{"compound": "monoclinic HfO2", "space_group": "P21/c", "system": "Ru_{i} center, charge +3, spin 1/2, about Ci symmetry, nucleus: O with 1 Ru at 1.98 Å and 3 Hf at 2.19 to 2.22 Å, 1.98 Å from the atom with the most spin, mean of 2 alike", "method": "HSE06", "atomic p spin population ρp (PAW sphere) [electrons]": 0.045}
{"compound": "the gas-phase dissociative ionization e⁻ + BH2(NEt2) → BH(NEt2) + H⁺ + 2 e⁻", "method": "CCSD(T)//ωB97X-D3(BJ)", "remark": "not checked against measurements", "0 K thermochemical threshold energy [eV]": 18.12}